At the GGA-PBE level, Nb$_{2}$O$_{8}$RuW (Cmm2) ((001)-plane biaxial strain: -1%) shows a cell parameter a of 6.834 Å, a b of 6.887 Å, a cell length c of 5.809 Å, a D$_{calc}$ of 7.273 g cm⁻³, an avg. NN distance r$_{NN}$ of 1.988 Å and a shortest Ru nearest-neighbour distance of 1.968 Å.
At the DFT-LDA level, N$_{3}$Sc$_{2}$Y (C2/m) ([010] axis strained uniaxially by +0.75%) shows a cell parameter a of 16.77 Å, a b of 3.256 Å, a cell length c of 5.593 Å, a D$_{calc}$ of 5.095 g cm⁻³, an avg. NN distance r$_{NN}$ of 2.253 Å and a shortest Sc nearest-neighbour distance of 2.228 Å.